Task: estimate the r2SCAN+rVV10 result for the band of the bend of OH bonded to Hf and Si (mixed with the Si-O stretch of OH bonded to Si; bend of OH bonded to Si; the higher in wavenumber of 2 such; 2 modes per cell) at the reacting site before the step Hf-O-H* + ZnEt2 → Hf-O-ZnEt* + C2H6 (earlier: HfCl4 binds at O-H and loses Cl as HCl, then H2O replaces the grafted group's Cl with OH, releasing HCl (three times)) on α-cristobalite SiO₂(101) with a single-silanol density of 4.9 nm⁻² (1.6 nm² cell) (remark: such values missed their lab check in r2SCAN+rVV10).
Answer: intensity-weighted harmonic frequency ΣI_iω_i/ΣI_i 1004 cm-1